Computed values

Formula & Space group & Method & Remark & Result \\
\hline
Hf3Si2 & P4/mbm & r2SCAN, for its lowest face & - & surface energy 2.11 J/m²; work function 3.85 eV \\
rhombohedral ZnTiO$_3$(0001)/rhombohedral KNdTe$_2$(10-14) junction & - & r2SCAN+rVV10 with HSE06 band edges & 4f levels left out & valence offset (film less substrate) -2.95 eV; conduction offset (film less substrate) 0.219 eV \\
Al$_2$Y$_4$O & I4/mmm & r2SCAN & - & mass that the first step takes up as Al 2.2 % \\
SiC(110) [F-43m]/tetragonal BaSe$_3$(100) junction & - & r2SCAN+rVV10 with HSE06 band edges & - & valence offset (film less substrate) -1.19 eV; conduction offset (film less substrate) -0.821 eV \\